Simulation summary

## clean Ru(0001) surface, reaction Ru(EtCp)2 → C14H17Ru* + H* (by C-H scission; Ru(EtCp)2 = bis(ethylcyclopentadienyl)ruthenium) at a full inhibitor layer of CF3COOH (bound by CF3COOH → C2O2F3* + ½ H2; 6.3 per nm²), less one molecule per cell,, 1.57 nm² cell
rev-vdW-DF2//r2SCAN+rVV10 results
remark: not checked against measurements; the inhibitors move aside, over an unknown barrier
E<sub>TS</sub> relative to the separated reactants: 1.47 eV
activation barrier from the adsorbed state: 2.32 eV
ΔE‡ shift of the TS level by the inhibitor (inhibited − uninhibited, best site on each): 3.31 eV
adsorbed-product state energy with respect to the isolated reactants: 0.79 eV

## am-InGaZnO<sub>4</sub>, Zn atom (bonded to 4 O; 3.57 Å from the defect) at an O vacancy holding one H (charge -1; as H on metal; the missing O was bonded to 1 In, 1 Ga and 1 Zn; nearest metals In at 1.5 Å, Ga at 1.6 Å, Ga at 2.6 Å, Ga at 3.5 Å and Ga at 3.6 Å)
r2SCAN results
remark: not checked against measurements; a learned potential made the glass; the structure isn't a minimum in HSE06; metals trap two of the electrons, and in HSE06 such forms are almost never as stable as charge +1; without the cell's charged background, about 0.2 eV higher per unit of positive charge; with the core hole its sign may differ
Zn 1s XPS binding energy shift (initial-state approximation) referenced to the mean of all Zn sites in the defect-free film: -0.12 eV
initial-state Zn 1s core-level binding energy shift relative to the same atom in the defect-free structure: -0.12 eV

## nitrogen incorporated in place of oxygen in an amorphous oxide of In, Ga and Zn in the atomic ratio 3:1:1, at an O site originally bonded to Zn at 1.91 Å, Zn at 1.94 Å, In at 2.10 Å
HSE06 results
remark: a learned potential made the glass; not checked against measurements, and a related check on crystals missed; a single hole may be bound too weakly; one site in one model; may include the glass's own relaxation; includes a lasting rearrangement of the glass
(0/+1) thermodynamic transition level below the conduction band edge: 1.04 eV
(0/+1) thermodynamic transition level above the valence band edge: 1.18 eV

## clean W(110) surface, TaCl5 adsorbed on a full inhibitor layer of (dimethylamino)trimethylsilane (bound by SiMe3(NMe2) → SiC5H14N* + ½ H2; 2.0 per nm²), less one molecule per cell,, 1.48 nm² cell
r2SCAN+rVV10 results
remark: not checked against measurements
non-dissociative adsorption energy (negative if bound): -5.15 eV

## a free-standing (010) film of 6 cation layers cut from antipolar orthorhombic (Pbca) HfO2, indexed on a 10.0 × 5.2 × 5.0 Å cell, at +3% biaxial strain, bare
r2SCAN+rVV10 results
remark: not checked against measurements
⟨q<sub>Bader</sub>⟩ of cations in cation layer 1 (surface layer = 1, average of both faces): 2.58 e
⟨q<sub>Bader</sub>⟩ of cations in cation layer 2 (surface layer = 1, average of both faces): 2.64 e
⟨q<sub>Bader</sub>⟩ of cations in cation layer 3 (surface layer = 1, average of both faces): 2.67 e

## half-Heusler ZnNiSb
r2SCAN results
remark: not checked against measurements
ρλ at constant λ: 9.85 ×10⁻¹⁶ Ω m²

## a free-standing (110) film of 8 cation layers cut from cubic (fluorite, Fm-3m) CeO2, with 4 HF taken up on each face per 42 Å² cell
r2SCAN+rVV10 results
remark: not checked against measurements
⟨q<sub>Bader</sub>⟩ of cations in cation layer 1 (surface layer = 1, average of both faces): 2.48 e
⟨q<sub>Bader</sub>⟩ of cations in cation layer 2 (surface layer = 1, average of both faces): 2.41 e
⟨q<sub>Bader</sub>⟩ of cations in cation layer 3 (surface layer = 1, average of both faces): 2.39 e
⟨q<sub>Bader</sub>⟩ of cations in cation layer 4 (surface layer = 1, average of both faces): 2.39 e

## the gas-phase reaction Rh(Me-amd)(C2H4)2 → Rh(C2H4)2 + Me-amd, Me-amd: N,N'-dimethylacetamidinato
ωB97M(2)//PBE0-D3(BJ) results
remark: not checked against measurements; far from the other functionals
DH_298 (bond dissociation enthalpy): 351.4 kJ/mol

## a free-standing (11-20) film of 10 cation layers cut from wurtzite (P63mc) AlN, at -2% biaxial strain, bare
r2SCAN+rVV10 results
remark: not checked against measurements
eff. coordination no., cation layer 1 from the surface, avg. of both faces: 3.0
eff. coordination no., cation layer 2 from the surface, avg. of both faces: 4.0
eff. coordination no., cation layer 3 from the surface, avg. of both faces: 4.0
eff. coordination no., cation layer 4 from the surface, avg. of both faces: 4.0
eff. coordination no., cation layer 5 from the surface, avg. of both faces: 4.0

## CH<sub>2</sub>CHCC_ads on molybdenum (110)
RPBE//rev-vdW-DF2 results
remark: the same calculation in rev-vdW-DF2 missed its lab check
E<sub>f</sub> (vs. CH<sub>4</sub>(g), H<sub>2</sub>(g)): 4.13 eV

## gas-phase dissociative ionization e⁻ + SnH(OMe)2 → SnH(OMe)⁺ + OCH3 + 2 e⁻
r2SCAN-D4//ωB97X-D3(BJ) results
remark: not checked against measurements
thermochemical threshold E<sub>th</sub>(0 K): 10.16 eV

## acetone adsorbed on hydroxylated anatase TiO2(001), with 4.7 terminal OH per nm², coverage 0.78 per nm², reacted: C3H7O2 (with OH from the surface, on Ti)
rev-vdW-DF2//r2SCAN+rVV10 results
remark: not checked against measurements; the real surface's reconstruction is left out; other products may be lower
adsorption energy of the reacted state relative to the gas-phase molecule (negative if exothermic): -0.80 eV

## Si(111) surface whose outermost atoms are each bonded to one terminal H, ordered monolayer of the alkyne C12H5F17 (Si-H* + R-C≡CH → Si-CH=CHR*, R = 1H,1H,2H,2H-perfluorodecyl), 3.13 molecules per nm², 2 per cell
rev-vdW-DF2 results
remark: this kind of calculation missed its lab check
monolayer thickness (top atom of the uncoated surface to top atom of the molecules, excluding H): 14.0 angstrom

## single Li atom on freestanding 1H-MoTe<sub>2</sub> monolayer with an Te divacancy formed by removing the top and bottom Te atoms of one column
RPBE on r2SCAN+rVV10 geometries results
remark: not checked against measurements
energy barrier for passing through the monolayer from the landing site: 1.55 eV

## amorphous In-Ga-Zn oxide (In:Ga:Zn = 1:4:1), Zn atom (bonded to 4 O; to 5 O without the defect; 3.82 Å from the defect) at an O vacancy holding one H (charge -1; as H on metal; the missing O was bonded to 3 Ga; nearest metals Ga at 1.8 Å, Ga at 2.2 Å, Ga at 2.4 Å, Ga at 2.8 Å and Zn at 3.2 Å)
r2SCAN results
remark: not checked against measurements; a learned potential made the glass; it may ionize in a larger cell; metals trap two of the electrons, and in HSE06 such forms are almost never as stable as charge +1; without the cell's charged background, about 0.2 eV higher per unit of positive charge; with the core hole its sign may differ
Zn 1s XPS binding energy shift (initial-state approximation) referenced to the mean of all Zn sites in the defect-free film: -0.34 eV
initial-state Zn 1s core-level binding energy shift relative to the same atom in the defect-free structure: 0.05 eV

## oxygen vacancy near the a-SiO<sub>2</sub>/a-InGaZnO<sub>4</sub> interface (model 2), 2.3 Å into the amorphous InGaZnO4 from interface 1, at a site bonded to 1 Ga + 1 In + 1 Zn, Fermi level at the VBM of amorphous InGaZnO4, against O2 molecules
HISS results
remark: one site in one model; the defect moves or rebonds away from this site; not converged with the cell's size; an unsure charge correction; a lower structure may be missing; not checked against measurements
formation energy (q = +2): -3.53 eV

## OH-terminated amorphous SiO<sub>2</sub> (4.1 OH nm⁻²), reaction O-H* + AlMe3 → O-AlMe2* + CH4 (AlMe3 = trimethylaluminium) at a full inhibitor layer of (dimethylamino)trimethylsilane (bound by SiMe3(NMe2) + H* → SiC3H9* + C2H7N; 2.8 per nm²), 1.45 nm² cell, gas at 10 Pa
transition-state theory on rev-vdW-DF2//r2SCAN+rVV10 results
remark: not checked against measurements; one patch of a glass that a learned potential made; the slab has a lower form; with estimated vibrations
log10 of the net rate per site in s⁻¹ at 150 °C, ignoring competing reactions: -12.2
log10 of the net rate per site in s⁻¹ at 250 °C, ignoring competing reactions: -10.5
log10 of the net rate per site in s⁻¹ at 350 °C, ignoring competing reactions: -9.4

## interstitial H near the Si<sub>3</sub>N<sub>4</sub>/Si(111) interface, 3.3 Å into the amorphous Si3N4 from interface 1, bonded to 1 N at charge +1, bonded to 1 Si at charge -1
HISS results
remark: one site in one model; shallow levels aren't counted
energetically favored charge state with E<sub>F</sub> at the VBM of silicon: 1 e
stable charge state with the Fermi level at the conduction band minimum of Si: -1 e

## non-crystalline silicon oxycarbide containing 9 atom % C but no H (simulation cell Si<sub>42</sub>C<sub>10</sub>O<sub>64</sub>), reaction Si-O + NH3 → Si-NH2 + H-O of one molecule with one Si-O bond, at one 1.61 Å bond picked as typical, with the attacked Si bonded to 4 O, and the leaving O to 2 Si at an angle of 122° to the bond
rev-vdW-DF2 on r2SCAN+rVV10 geometries results
remark: not checked against measurements; the glass is a bond-switching model
energy of the unreacted molecule adjacent to the bond vs. the isolated molecule and guest-free glass: -0.36 eV

## loss of one H atom from adsorbed SiHF to the surface, forming SiF* and H*, on Si-terminated NiSi<sub>2</sub>(111)
harmonic transition-state theory on r2SCAN+rVV10//rev-vdW-DF2 results
remark: the same calculation in rev-vdW-DF2 missed its lab check on barriers
log10 k<sub>fwd</sub> (s⁻¹) at 200 °C: 9.6
log10 k<sub>fwd</sub> (s⁻¹) at 300 °C: 10.2
log10 k<sub>fwd</sub> (s⁻¹) at 400 °C: 10.7
log10 of the reverse rate coefficient in s⁻¹ per surface site at 300 °C, for unit coverages of the reacting species: 10.0

## substitutional nitrogen impurity (N_O) in amorphous Ga<sub>2</sub>O<sub>3</sub>, at an O site originally bonded to Ga at 1.90 Å, Ga at 1.90 Å, Ga at 1.98 Å
HISS results
remark: a learned potential made the glass; not checked against measurements, and a related check on crystals missed; one site in one model
(−1/+1) thermodynamic transition level below the conduction band edge: 2.20 eV
(−1/+1) thermodynamic transition level above the valence band edge: 2.51 eV

## Ti at the Σ3 (111)[1-10] symmetric tilt grain boundary (coherent twin) in fcc Rh, substituting for Rh, 1.33 solute atoms per nm²
LAK + Landauer transport results
remark: the same calculation in r2SCAN missed its lab check on pure metals' clean boundaries; may not be converged
change in specific resistance relative to the clean grain boundary: 0.0719 fΩ m²
areal resistance: 0.139 fΩ m²
electron reflection coefficient R (mean): 23.8 %
area-normalised Landauer conductance, G/A: 1.707 ×10¹⁵ S/m²

## the gas-phase dissociative ionization e⁻ + SiMe3(Me-amd) → SiMe3 + Me-amd⁺ (rearranged) + 2 e⁻, Me-amd: N,N'-dimethylacetamidinato
r2SCAN-D4//ωB97X-D3(BJ) results
remark: not checked against measurements
thermochemical threshold E<sub>th</sub>(0 K): 12.00 eV

## polar o-phase of ZrO<sub>2</sub> (Pca2₁), (001) film at +1% biaxial strain
r2SCAN results
remark: not checked against measurements
mean static dielectric constant at fixed strain: 27.1
out-of-plane static dielectric constant at fixed strain: 28.6
average high-frequency dielectric constant ε<sub>∞</sub>: 5.04
ε<sub>11</sub>^S (static, a = long axis): 22.4
static dielectric constant along b at fixed strain: 30.3
static dielectric constant parallel to the polarization axis c at constant strain: 28.6

## Sn_Ga with added H near the a-Al<sub>2</sub>O<sub>3</sub>/a-InGa<sub>3</sub>Zn<sub>2</sub>O<sub>8</sub> interface, 0.7 Å into the amorphous InGa3Zn2O8 from interface 1
HSE06 results
remark: one site in one model; a metastable level; the glass itself may hold the carrier; this method missed its lab check
(+1/0) charge transition level above the VBM of amorphous InGa<sub>3</sub>Zn<sub>2</sub>O<sub>8</sub>: 1.99 eV

## alpha-GaN, substitutional iridium on the gallium site, charge +2, no free-carrier scattering, averaged over directions
PBEsol (partly with r2SCAN force constants) + T-matrix and Boltzmann transport results
remark: the same calculation in r2SCAN missed its lab check on dopants that give free carriers; the defect's scattering is probably a little low; from a small supercell, whose images affect the defect strongly
κ<sub>L</sub> at 300 K with 1 × 10¹⁷ defects/cm³: 223 W/mK
lattice component of the thermal conductivity at 300 K with 1 × 10¹⁸ defects per cm³: 213 W/mK
k<sub>L</sub> (300 K, defect conc. 1e19 cm⁻³): 168 W/mK
κ<sub>ph</sub> (T = 300 K, N<sub>def</sub> = 1 × 10²⁰ cm⁻³): 80.3 W/mK
κ<sub>L</sub> at 300 K with 1 × 10²¹ defects/cm³: 26.9 W/mK

## amorphous In-Ga-Zn oxide (In:Ga:Zn = 2:2:1), Ga atom (bonded to 6 O; 3.81 Å from the defect) at interstitial H (charge -1; as H on metal; nearest metals Ga at 1.7 Å, Zn at 1.8 Å, Zn at 2.7 Å, Ga at 3.0 Å and Ga at 3.1 Å)
r2SCAN results
remark: such values missed their lab check; a learned potential made the glass; usually not the lowest form at this charge
⁷¹Ga QCC (C_Q): -5.6 MHz
electric-field-gradient (EFG) asymmetry η: 0.43

## Al3V in I4/mmm, Al on V's site paired with one V vacancy, D022 structure
PBEsol results
remark: the same calculation in r2SCAN missed its lab check on diffusion in compounds; uses lower magnetic states in which it wasn't relaxed
effective energy of formation of the defect at 300 °C, stoichiometric crystal: 3.07 eV

## Si (Fd-3m) doped with 0.463 at.% substitutional Bi (2.3×10²⁰ cm⁻³), periodic array of neutral dopants, at the undoped r2SCAN lattice, no spin-orbit coupling
TASK on r2SCAN geometries results
remark: not checked against measurements
E<sub>F</sub> − E<sub>C</sub> (rigid-band approximation, undoped host at the same electron concentration): 0.123 eV
DOS at the Fermi level in the rigid-band approximation (undoped host, same electron density): 3e+21 per eV per cm³

## TiN(113) surface in Fm-3m, unreconstructed, vicinal to N-ended (111), second lowest-energy edge termination in PBEsol at midway chemical potentials, whose least coordinated atom is Ti with 3 neighbours, with 1.3 fewer N atoms per period than the crystal and its terraces would have
r2SCAN+rVV10 on rescaled PBEsol geometries results
remark: not checked against measurements; run without spin, though a magnetic state lies lower
E<sub>vac</sub> − E<sub>F</sub>: 3.50 eV
experiment: TiN (Fm-3m): work function 4.7 eV

## gaseous Al(SiH3)Cl⁻, singlet, anion of: chloro(silyl)aluminium
ωB97X-D3(BJ) results
Hirshfeld charge of the aluminum atom: -0.18 e
total charge of the silyl moiety in the Hirshfeld scheme: -0.43 e
Hirshfeld charge of the chlorine atom: -0.40 e

## the aqueous equilibrium [Cd(H2O)7]²⁺ + C2H4O7P2⁴⁻ ⇌ [Cd(C2H4O7P2)(H2O)4]²⁻ + 3 H2O, ligand, in any protonation state: 1-hydroxyethane-1,1-diphosphonate
ωB97M-V/SMD//B3LYP-D4 with no outer waters results
remark: this method missed its lab check; the method's mean absolute error on like measurements is 8.1 log units
log stability constant (log₁₀ K) at 25 °C: 26.4
Δ<sub>r</sub>G° at 25 °C: -150.5 kJ/mol